1. (0001)-oriented A-gadolinium oxide surface, 5.8 Å thick film: GGA-PBEsol computed E_gap 2.9 eV; vs measured: bulk Gd2O3 (Ia-3): band gap = 5.6 eV